RPBE ΔSCF on r²SCAN+rVV10 geometries run on uncovered (0001) face of ruthenium, surface Ru atom (bonded to 9 Ru, and to Pt of the adsorbate; level with the adsorbate-free surface's top heavy atom; one of 3 alike) beside intact adsorbed Pt(MeCp)Me3, surface coverage 0.99 nm⁻² (remark: its lab check passed, but had no case like this; partly dissociated, with a bond stretched by over 18%; at best metastable, as a reacted form is lower) finished: EB(Ru 3d5/2) (EF = 0, calibrated to one experimental line) = 279.72 eV, Ru 3d5/2 CLS relative to the substrate component = -0.28 eV